Hf2Ti5N7 (space group C2/m, No. 12), ordered C2/m structure with 48% unlike-atom pairs by WC (remark: doubtful: it includes the strain energy of another functional's geometry) -> relative energy vs. the C2/m ordering with 52% heteroatomic pairs -1.448 meV/atom